F at the Σ7 (321)[-111] symmetric tilt grain boundary in fcc Cu, one solute atom per 0.96 nm² | r2SCAN (remark: this method missed its lab check) | solute segregation energy to the lowest-energy site from a substitutional site in bulk Cu (negative if bound): -1.05 eV